We ran r²SCAN on an O atom (bonded to 2 In and 1 Zn; 2.73 Å from the defect) at interstitial H (charge +1; as a hydroxyl; nearest metals In at 2.4 Å, Zn at 2.5 Å, In at 2.6 Å, Zn at 2.9 Å and In at 3.2 Å) in a-InZnO (In:Zn = 5:1) (remark: such values missed their lab check; a learned potential made the glass; the sign means little, as η is near 1) and found that its ¹⁷O QCC (C_Q) is -4.65 MHz and its quadrupolar asymmetry parameter η$_{Q}$ is 0.95.

When the gas-phase electron-impact dissociative ionization e + ZnCl$_{2}$(NH$_{3}$) → ZnCl$_{2}$⁺ + NH$_{3}$ + 2e is calculated with CCSD(T)//ωB97X-D3(BJ) (remark: not checked against measurements), the 0 K thermochemical limit for the reaction is 12.62 eV.

We ran ωB97M-V//ωB97X-D3(BJ) on gaseous V(NEtMe)4⁻ (anion of: tetrakis(ethylmethylamido)vanadium) and found that its ground state multiplicity M is 3.

When gaseous TiCl3(SMe) (name: trichloro(methanethiolato)titanium) is calculated with r2SCAN-D4//ωB97X-D3(BJ) (remark: not checked against measurements), the IE_v is 9.53 eV, the adiabatic ionization potential is 9.12 eV, the electron affinity (vertical) is 1.77 eV, the adiabatic electron affinity is 2.26 eV and the vertical detachment energy of the anion is 2.51 eV.

When N on Si's site in NiSi2 in Fm-3m is calculated with r²SCAN (remark: not checked against measurements), the one third of the trace of the isotropic elastic dipole tensor, Tr(P)/3 (positive if the defect expands the lattice) is -7.4 eV.

We ran PBEsol on r2SCAN geometries on interstitially incorporated Cu in amorphous HfAl$_{2}$O$_{5}$ (ensemble mean over amorphous models, lowest-energy site in each) (remark: not checked against measurements; a learned potential made the glass; a charge between them is left out, as it didn't stay on the guest) and found that its trap level E$_{t}$ − E$_{v}$ (1+/1-) is 3.16 eV.

When the reaction C6H6* → cyclo[CCHCHCHCHCH]* + H* on Ru/Si-terminated CsCl-type RuSi(110) is calculated with harmonic transition-state theory on r2SCAN+rVV10//rev-vdW-DF2 (remark: the same calculation in rev-vdW-DF2 missed its lab check on barriers; the barrier may be too low, as DFT didn't follow the whole path), the log₁₀ of the forward rate constant k$_{f}$ (s⁻¹) at 200 °C is 2.6, the log₁₀ of the forward rate constant k$_{f}$ (s⁻¹) at 300 °C is 4.6, the log₁₀ of the forward rate constant k$_{f}$ (s⁻¹) at 400 °C is 6.0, the log10(k$_{rev}$/s⁻¹) at 300 °C, per site at unit coverages is 5.7 and the log10 of the reaction probability per incident gas molecule at 300 °C is -5.3.

When the reaction C3H7ClSi* → C3H7* + ClSi* at a full inhibitor layer of trichloro(propyl)silane (bound by Si(nPr)Cl3 → SiC3H7Cl* + 2 Cl*; 1.3 per nm²) on bare Ru(0001) (1.57 nm² cell) is calculated with transition-state theory on optB88-vdW//r2SCAN+rVV10 (remark: r2SCAN+rVV10 missed its lab check on layers' densities and losses; a higher saddle may lie on the way; an unconfirmed saddle; the product can fall back, so it assumes a further step that takes 1 s; the products may lie far above their lowest places; with estimated vibrations), the log10(net TOF / s⁻¹) at 150 °C, without competing reactions is -3.7, the log10(net TOF / s⁻¹) at 250 °C, without competing reactions is -3.0, the log10(net TOF / s⁻¹) at 350 °C, without competing reactions is -2.5 and the log10(net TOF / s⁻¹) at 450 °C, without competing reactions is -2.2.

We ran r²SCAN on titanium substituting for aluminum at the Σ9 (221)[1$\bar{1}$0] symmetric tilt grain boundary in CsCl-type NiAl (solute coverage of one atom per 0.74 nm²) (remark: not checked against measurements) and found that its solute segregation energy to the energetically preferred site from a substitutional site in bulk NiAl (negative if bound) is -0.53 eV.

When CrB-type VB ((100)-oriented single crystal, current direction [001], completely diffuse boundary scattering at the surfaces) is calculated with r2SCAN + a Boltzmann size-effect model (remark: not checked against measurements; its bulk resistivity comes from a calculation that missed its lab check), the resistivity of a 5 nm wide square wire at 295 K is 31.3 μΩ cm, the resistivity of a 10 nm wide square wire at 295 K is 20.2 μΩ cm and the resistivity of a 20 nm wide square wire at 295 K is 14.4 μΩ cm.

When a C atom (bonded to 2 H, C and Ga) of intact adsorbed GaEt3 on clean TiN(100) slab (adsorbed at an areal density of 0.86/nm²) is calculated with RPBE ΔSCF on r2SCAN+rVV10 geometries (remark: its lab check passed, but had no case like this; the hole is probably overscreened in this small cell), the binding energy of the C 1s photoemission line (zero at the Fermi level, calibrated using one measured line) is 284.74 eV.

When an unsupported ($\bar{1}$01) nanosheet comprising 4 cationic layers of m-HfO$_{2}$ (P21/c) (adsorbate-free) is calculated with r2SCAN+rVV10 (remark: not checked against measurements; the film left that phase as it relaxed, and what it became depends on the search), the avg. bond length (cation layer no. 1 from the surface, top/bottom avg.) is 2.042 Å and the avg. bond length (cation layer no. 2 from the surface, top/bottom avg.) is 2.151 Å.

When a Pca2_1 ZrO$_{2}$ (100) slab in vacuum (4 cation layers) (c as the polar axis, uptake of 2 H$_{2}$O per surface in a 26 Å² cell) is calculated with HSE06 on r2SCAN+rVV10 geometries (remark: this method missed its lab check; sensitive to the arrangement of H; the k-mesh can miss a band edge), the ionisation energy I from bulk E$_{v}$ (mean of top and bottom faces) is 7.01 eV.

We ran r²SCAN on Sn at the coincidence interface of Cu(111) with Ta-terminated WC-type TaN(0001) (one solute atom per 0.66 nm², matched at 4:3 surface cells, rotated by 30°, TaN strained by -0.6% and -0.6%) (remark: not checked against measurements; an idealized interface, with no sites tried inside the TaN; the host has moments that may be an artifact; the conductor would break within itself first) and found that its ΔE$_{seg}$ (free surface) for a solute moving from a bulk Cu substitutional site onto the TaN fracture surface, negative if bound is -1.60 eV.

When gaseous ZrOF⁻ (singlet, anion of: fluorooxozirconium) is calculated with r2SCAN-D4//ωB97X-D3(BJ), the electronic energy difference (triplet minus singlet) is 0.29 eV.

We ran HSE06 ΔSCF on r2SCAN+rVV10 geometries on an F atom (bonded to Al of the surface; accepting an H bond from O; one of 2 alike) of reacted ClF3 (split into ClFO (with O from the slab, with no bond to the surface) and 2 × F (on Al)) on amorphous Al$_{2}$O$_{3}$ surface at a coverage of 7.2 OH per nm² (adsorbed at an areal density of 0.90/nm²) (remark: not checked against measurements; one small patch, and a learned potential made the glass; the surface is metastable, as it has a lower form; other products may be lower) and found that its ΔBE(F 1s) relative to the site-averaged value for F bonded to Cl in gas-phase ClF$_{3}$ is -4.27 eV.

When Au migration by the vacancy mechanism in TiSi2 in Fddd (on Si's site, paired with a vacancy of Si, axes a < b < c) is calculated with optB86b-vdW on r2SCAN geometries (remark: the same calculation in r2SCAN missed its lab check), the diffusion activation energy at constant vacancy concentration is 0.35 eV.

When Al solute at the Σ5(310)[001] STGB in bcc Mo (solute coverage of one atom per 0.78 nm²) is calculated with r²SCAN (remark: this method missed its lab check), the solute binding energy at the most stable site relative to a substitutional site in bulk Mo, negative if bound is -0.14 eV.

When the H⁻ + SiH$_{2}$F⁺ ion-pair channel of gas-phase SiH$_{3}$F under electron impact is calculated with r2SCAN-D4//ωB97X-D3(BJ) (remark: not checked against measurements), the 0 K thermochemical limit for the reaction is 11.38 eV.

When a Zn atom (bonded to 4 O; 3.62 Å from the defect) at an O vacancy holding one H (charge +1; as H on metal; the missing O was bonded to 1 In, 1 Ga and 1 Zn; nearest metals Zn at 1.7 Å, In at 2.1 Å, Ga at 2.5 Å, Ga at 3.0 Å and Zn at 3.6 Å) in amorphous In-Ga-Zn-O (In:Ga:Zn = 2:1:1) is calculated with HSE06 on r2SCAN geometries (remark: such values missed their lab check; a learned potential made the glass; includes a lasting rearrangement of the glass), the nuclear quadrupole coupling constant C_Q of ⁶⁷Zn is -29.2 MHz.

We ran HSE06 on r2SCAN+rVV10 geometries on polar orthorhombic (Pca21) ZrO2 with Sc on 12.5% of the cation sites and Nb on 12.5% of the cation sites (stress-free, one quasi-random Zr24Sc4Nb4O64 cell, uniform polarization reversal with oxygen crossing the cation planes, through Pbcm) and found that its calculated energy band gap (at the transition state) is 4.6 eV.

When the gas-phase reaction Al(CH3CH(CH3)O)(CH3)2 + SiCl(OSiH3)3 → Al(CH3)2Cl + Si(OSiH3)3(OCH(CH3)2) (second reactant: a molecular model of a chloride; surface modeled: silica) is calculated with transition-state theory with Eckart tunneling on PW6B95-D3(BJ)//ωB97X-D3(BJ) (remark: not checked against measurements; overstated, as the saddle lies below the reactants), the log10 of the bimolecular rate constant in cm³/(molecule·s) at 100 °C (high-pressure limit) is -14.6, the log10 of the bimolecular rate constant in cm³/(molecule·s) at 200 °C (high-pressure limit) is -15.4, the log10 of the bimolecular rate constant in cm³/(molecule·s) at 300 °C (high-pressure limit) is -15.8 and the log10 of the bimolecular rate constant in cm³/(molecule·s) at 400 °C (high-pressure limit) is -16.1.

When gaseous Mn(iPr-amd) (name: (N,N'-diisopropylacetamidinato)manganese) is calculated with binary-encounter-Bethe (BEB) theory on Hartree-Fock orbitals with an ωB97M-V threshold (remark: not checked against measurements; Hartree-Fock's electronic state may differ from DFT's), the total electron-impact ionization cross section at 8 eV is 0.729 Å², the total electron-impact ionization cross section at 10 eV is 1.57 Å², the total electron-impact ionization cross section at 12 eV is 2.41 Å², the total electron-impact ionization cross section at 15 eV is 4.56 Å², the total electron-impact ionization cross section at 20 eV is 10.1 Å² and the total electron-impact ionization cross section at 30 eV is 18.4 Å².

When TiO$_{2}$ in the rutile structure with Al on 2 of the Ti sites and 1 O site left vacant in 8 formula units (single-domain (101) film held at +1% biaxial strain, 0 K, fixed cell, most favorable configuration found, space group P1, ideal rutile coordinate system) is calculated with r2SCAN+rVV10 with PBEsol's Born charges and ε∞ (remark: this method missed its lab check; undoped rutile TiO2 comes out much too soft), the cross-plane relative permittivity ε$_{r}$ from the D–E chord between ±1 MV/cm is 59.5, the out-of-plane ΔP at 1 MV/cm (stiffer polarity) is 5.07 μC/cm2 and the dielectric energy storage density under 1 MV/cm perpendicular to the film for the stiffer field sign is 2.49 J/cm³.

We ran HSE06 on r2SCAN geometries on a Zn atom (neighbours O at 1.92, 1.92, 2.09 and 2.32 Å; nearest metal Zn at 2.83 Å; 2.21 Å from the defect) at an O vacancy (charge +1; the missing O was bonded to 1 In, 1 Ga and 2 Zn; nearest metals Ga at 1.9 Å, Zn at 2.2 Å, Zn at 2.3 Å, In at 2.4 Å and Zn at 3.3 Å) in amorphous InGaZnO$_{4}$ (a-InGaZnO$_{4}$) (remark: a learned potential made the glass; it may ionize in a larger cell; this form is never the stable one in HSE06) and found that its l = 0 component of the spin population in the atom's PAW augmentation sphere is 0.008 electrons, its α minus β p-electron population in the atom's PAW sphere is 0.013 electrons and its d component of the site-projected spin magnetisation (PAW sphere) is 0.012 electrons.

We ran RPBE on r2SCAN geometries on a struck Ge lattice atom in SiGe in F$\bar{4}$3m (single 27.1 eV recoil event in a 144-atom cell at 0 K, 4-fold Si coordination, launched ~3° from [110] and 33° from the vector to a bonded neighbour, initial line of flight passing 0.2 Å from the Ge atom 3.9 Å ahead) (remark: not checked against measurements) and found that its excess potential energy ΔE$_{pot}$ over the pristine lattice at the trajectory's highest-energy snapshot is 19.18 eV.

When the reaction O-H* + MoCl5 → O-MoCl4* + HCl at a full inhibitor layer of bis(dimethylamino)dimethylsilane (bound by SiMe2(NMe2)2 + H* → SiC4H12N* + C2H7N; 2.1 per nm²), less one molecule per cell, on a-SiO$_{2}$ with a surface OH coverage of 4.1 per nm² (cell footprint 1.45 nm², gas pressure set to 10 Pa) is calculated with transition-state theory on optB88-vdW//r2SCAN+rVV10 (remark: not checked against measurements; one patch of a glass that a learned potential made; the reference layer relaxed to a lower form; the slab has a lower form; with estimated vibrations), the Arrhenius activation energy E$_{a}$ with the adsorbed state as initial state, T = 400 °C is 0.79 eV, the common logarithm of the forward reaction rate coefficient (per second, from the adsorbed state) at 400 °C is 7.3, the decadic logarithm of the reverse reaction rate constant, k in s⁻¹, at 400 °C is 7.5, the E$_{a}$,des of the gaseous product at 400 °C (Arrhenius) is 0.27 eV, the common logarithm of k$_{des}$ in s⁻¹ for the volatile product at 400 °C is 12.3 and the base-10 logarithm of the reactive sticking coefficient, 400 °C is -4.2.

We ran r²SCAN on O vacancy in the vicinity of the a-InGaZnO$_{4}$/a-SiO$_{2}$ interface (5.9 Å into the amorphous SiO2 from interface 2, total charge 0, reaction: Si-Si + H2O → Si-OH + H-Si) (remark: one path at one site in one model; only H's modes are counted; not checked against measurements) and found that its ZPE correction to the forward barrier (H) is -0.145 eV, its ZPE(TS) − ZPE(initial state), D isotope is -0.103 eV, its ZPE correction to the reverse activation energy (H) is -0.092 eV, its ΔZPE‡_rev (D) is -0.065 eV, its ZPE correction to the reaction energy (H) is -0.053 eV and its difference in zero-point energy between products and reactants, with deuterium is -0.038 eV.

We ran PBEsol on r2SCAN+rVV10 geometries on rutile TiO2 ((100) film strained 50% of the way to the lattice of WO2, space group Pnnm, the ideal rutile cell's axes) (remark: this method missed its lab check; its symmetry isn't settled) and found that its optical dielectric constant along the a axis is 7.00, its high-frequency relative permittivity ε$_{∞}$ in the b direction is 7.26 and its ε$_{∞}$ (E ∥ c) is 8.84.

We ran r2SCAN with HSE06 band edges on antimony on the arsenic site in zinc-blende AlAs in F$\bar{4}$3m (chemical potentials referenced to the elemental phases) (remark: not checked against measurements) and found that its defect formation energy E^f for a mid-gap Fermi level is 0.98 eV and its defect charge state q (E$_{F}$ at midgap) is 0.00 e.

We ran r²SCAN on fcc Cu(100) with one surface Cu vacancy per cell (surface unit cell of area 102 Å²) (remark: not checked against measurements) and found that its k∥-conserving fraction of electron reflection is 0.84 and its interband reflection probability of electrons is 0.00.

We ran r2SCAN on HSE06 geometries on an interstitial nickel atom in 4H-SiC in P6$_{3}$mc (4H polytype, charge state +1, S = 1/2, approximately Cs symmetry) and found that its total spin population on the C atoms is 0.51 electrons, its total spin population on the Ni atoms is 0.44 electrons and its total spin population on the Si atoms is 0.05 electrons.